Computed values

formula	system	theory	remark	result
an O vacancy near the interface of amorphous SiO2 on amorphous InGaZnO4	4.3 Å into the amorphous InGaZnO4 from interface 2, at a site bonded to 4 Zn	HISS	one site in one model; the glass itself may hold the carrier; a nearby site is lower; a lower state of another sort isn't counted; includes a wider rearrangement of the stack; not converged with the cell's size; a lower structure may be missing; the same calculation in HSE06 missed its lab check	(+2/0) charge transition level above the VBM of amorphous InGaZnO₄ 3.35 eV
V_O with added H near the a-Al₂O₃/a-InGaZnO₄ interface	2.0 Å from interface 1 on the amorphous Al₂O₃ side	HISS	one site in one model; a metastable level in HSE06; the passivant doesn't stay bonded at the defect; its depth differs with its charge; the same calculation in HSE06 missed its lab check	(+2/+1) charge transition level above the VBM of amorphous InGaZnO₄ 2.37 eV